Computed values

hexagonal WC in P-6m2, dilute Cl solute | r2SCAN | enthalpy of solution of Cl substituting for C: 2.87 eV | heat of solution of chlorine on the carbon sublattice at the solubility limit: 4.26 eV | Cl_C defect relaxation volume ΔV_rel: 7.4 Å3
Y4C5 in Pbam, orthorhombic, dilute Cl dopant | r2SCAN | enthalpy of solution of Cl substituting for C: -2.63 eV | heat of solution of chlorine on the carbon sublattice at the solubility limit: 1.77 eV | Cl_C defect relaxation volume ΔV_rel: 2.7 Å3
V4GaC3 in P63/mmc, hexagonal, dilute Cl dopant | r2SCAN | enthalpy of solution of Cl substituting for C: 2.42 eV | heat of solution of chlorine on the carbon sublattice at the solubility limit: 4.42 eV | Cl_C defect relaxation volume ΔV_rel: 12.1 Å3
Zr2AlC MAX phase in P63/mmc, dilute Cl solute | r2SCAN | enthalpy of solution of Cl substituting for C: -0.94 eV | heat of solution of chlorine on the carbon sublattice at the solubility limit: 2.19 eV | Cl_C defect relaxation volume ΔV_rel: 5.2 Å3